We ran r2SCAN+U on chenite (Pb4Cu(SO4)2(OH)6) and found that its absolute difference between majority- and minority-spin VBM energies is 0.11 eV and its conduction band edge splitting ΔEc between spin channels is 1.50 eV.